Formula	Symmetry	Theory	Remark	Softest optical mode frequency at q = 0 (negative if unstable) [cm-1]
CuB2O4	C2/c	PBEsol	not the ground state	138.1